With DD-PBE0 on HSE06 geometries, we obtain for the F-F pair (F_O–F_i) in monoclinic zirconium oxide (charge +1, spin 1/2, on the O site with 3 Zr at a mean 2.09 Å, about C1 symmetry, nucleus: Zr with 6 O at 2.05 to 2.29 Å and 2 F at 2.25 to 2.30 Å, 2.29 Å from the atom with the most spin) (remark: the isotropic part lacks core polarization) an axial ⁹¹Zr hyperfine coupling b (A∥ = a + 2b) of 0.35 MHz.